Formula & System & Method & Remark & Core-level Hf 4f7/2 binding-energy shift (relative to Hf bonded to 4 N in gaseous Hf(NMe2)4) [eV] & Initial-state part of the Hf 4f7/2 shift (relative to Hf bonded to 4 N in gaseous Hf(NMe2)4) [eV] & Final-state (screening) part of the Hf 4f7/2 shift (relative to Hf bonded to 4 N in gaseous Hf(NMe2)4) [eV] \\
\hline
hydroxylated monoclinic HfO2(001), with 7.6 bridging OH per nm² & Hf atom (bonded to 4 N, and to 2 O of the surface) of intact adsorbed Hf(NMe2)4, coverage 0.95 per nm² & r2SCAN ΔSCF on r2SCAN+rVV10 geometries & not checked against measurements; at best metastable, as a reacted form is lower; less sure for a transition metal in a compound & 0.64 & 1.58 & -0.94 \\